First-principles data

Task: estimate the ωB97M-V//r²SCAN+rVV10 result for the reaction Hf* + 4 F* + 3 HBr(g) → HfFBr3(g) + 3 HF(g) at the added Hf atom (originally bonded to 6 F) on HfF4(100) with one added HfF4 unit (1.52 nm² cell) (remark: r2SCAN+rVV10 missed its lab check on which materials etch).
Answer: overall reaction energy per atom removed 2.73 eV